{"formula": "Mg₇Zn₃O₁₀", "sg": "Cmmm, No. 65", "xc": "hybrid DFT (HSE06)", "computed bandgap energy [eV]": 4.11}
{"formula": "MnFe5Si4", "sg": "Cmcm", "case": "(100) surface", "xc": "DFT (r2SCAN)", "γ_surf [J/m^2]": 1.66}